Simulation summary

Compound; Space group; Case; Method; Result
Fe₃Co₂Pt₃Ni₄; #6; neutral Ni vacancy (V_Ni) (next to 3 Co, 4 Fe, 3 Ni and 2 Pt), 24-atom host supercell; r2SCAN; "average DOS within approximately ±0.4 eV of the Fermi level 0.616 states/eV per atom; spin polarization near E_F -47.59 %; total spin magnetic moment of the cell 33.2 Bohr magnetons; maximum spin magnetic moment on a single atom 3.188 Bohr magnetons"
HfPd₉Sn₂; #123; neutral Pd vacancy (V_Pd) (site 3 of 4), 24-atom host supercell; r2SCAN; average DOS within approximately ±0.4 eV of the Fermi level 0.254 states/eV per atom